Computed values

- CeNiPb (F-43m): r2SCAN (remark: another defect is cheaper) lowest antisite pair formation energy 2.96 eV
- GdPt2Sn (P63/mmc): r2SCAN (remark: the magnetic order is undecided) magnetic moment per atom 1.8 μ_B/atom
- Ca7Sc16Se32Sn (C2/m): HSEsol enthalpy of formation -2.0 eV per atom
- Ba2FeO6U (Fm-3m), Cu in an interstitial position: r²SCAN+U Cu–host binding energy for a single guest atom -3.31 eV, relaxation volume of one Cu interstitial 18.7 Å^3, difference in total cell magnetic moment (with minus without one interstitial Cu atom) -1 μ_B
- LiO6Ti3(201) slab (Cm): r2SCAN DFT-r2SCAN adsorption energy of atomic oxygen -1.158 eV, ΔE_ads(OOH) at the r²SCAN level 2.01 eV, atomic oxygen adsorption energy minus OOH adsorption energy from the r²SCAN meta-GGA -3.17 eV
- AlH2Sc2 (P-3m1): r2SCAN rigidity modulus 48 GPa, Young's modulus 120 GPa
- Bi2Pb3S6 (C2/m): r²SCAN+rVV10 magnetic moment per atom 0.0 μ_B/atom
- Al7Ge8O28Sb (P1), gap: HSE06, wavelength: 589, thickness: 500: r²SCAN with independent particles and HSE06's gap spread in the absorption edge across light polarizations 0.05 eV, absorption coefficient at 589 nm 0.00 per μm, photovoltaic efficiency limit for an absorber thickness of 500 nm 0.0 %, independent-particle electronic dielectric constant 3.06, Abbe number Vd 45.1
- ITl (Fm-3m): the study of doping limits (r²SCAN+rVV10, against HSE06's band edges) p-type doping limit above the VBM -0.71 eV
- Ta3Ru5B2 (P4/mbm): r²SCAN+rVV10 rigidity modulus 178 GPa, Young's modulus 448 GPa
- BFe4Tm (P6/mmm): r2SCAN (remark: 4f moments left out) magnetic moment per atom 1.4 μ_B/atom; vs observed: saturation moment per atom = 0.193 μB (CeCo4B type, 4.2 K)
- C3N6Y2 (C2/m): HSE06 theoretical bandgap 3.6 eV
- AlNi2Tb2 (Immm): r2SCAN enthalpy of formation -0.5 eV per atom
- TbNi3Cu2 (P6/mmm): r2SCAN enthalpy of formation -0.3 eV per atom
- Cd4O5Zn (R3m): r²SCAN+rVV10 rigidity modulus 15 GPa, Young's modulus 42 GPa
- BiNa2Sn(010) slab (Pbcm): r²SCAN+rVV10 surface energy γ 0.4 J/m²
- Co3RuSc4(110) slab (Im-3m): r2SCAN surface energy γ 1.9 J/m²
- DyPdSn (Pnma), (210) surface: r2SCAN work function Φ 3.6 eV
- Cl8Mn7O18Sb10 (P-1): r²SCAN+U+rVV10 interlayer sliding barrier 8.41 meV Å⁻²
- Y10Sb3Te3 (P-62m): r²SCAN+rVV10 particle elongation (Gibbs–Wulff construction) 1, Wulff shape flatness 1, relative area of the most exposed facet family in the Wulff construction 40 %, average surface energy of the equilibrium crystal shape 1.02 J/m², energy of formation of a 5 nm nanocrystal -0.910 eV per atom, sphericity of the Wulff shape 0.96
- InIrO4 (P2/c): r2SCAN maximum local magnetic moment 0.70 μ_B, saturation magnetisation μ_0M_s 0.00 T, magnitude of the spin polarization at the Fermi level 0.00 %, FM stabilisation energy against the most favourable competing order -17 meV per magnetic atom
- NbNi6Sc (P63/mmc): MS2 mean atomic volume 12 Å3/atom
- Hf2Al3C4 (P63/mmc): LDA magnetic moment per atom 0.0 μ_B/atom
- CaP10Si7 (P1): r2SCAN mass density 2.49 g/cm3, decomposition energy (negative if stable) 23 meV atom⁻¹, energy of cohesion 4.12 eV per atom